{"formula": "oxygen vacancy near the a-La2O3/a-SiO2 interface", "case": "1.2 Å into the amorphous SiO2 from interface 1, total charge 0, reaction: Si-Si + HF → Si-F + H-Si", "xc": "r2SCAN+rVV10", "remark": "one path at one site in one model; may include a change elsewhere in the stack; the products have a lower arrangement; not checked against measurements", "energy of the reaction-path end point relative to the neutral site and HF at infinite separation [eV]": -1.90}